Simulation summary

| compound | space group | system | method | remark | result |
|---|---|---|---|---|---|
| zinc-blende GaAs | F-43m | O on As's site next to Sn on Ga's site, charge 0, C3v symmetry, atom: the defect's O, with 3 Ga as neighbours | r2SCAN | - | Einstein frequency along the stiffest axis (all other atoms fixed) 391 cm-1; ν̃_E (intermediate-stiffness axis, all other atoms fixed) 390 cm-1; single-atom vibrational frequency in the softest direction with all other atoms frozen 237 cm-1 |
| rutile SnO$_2$ | P4$_2$/mnm | N on the O site, spin-polarized, total moment 2 μB at charge state +1 and 1 μB at charge state 0 | HISS | one charge is never the lowest (negative U); such values missed their lab check | emission bandwidth at 0 K for electron capture by a center of charge +1 0.59 eV |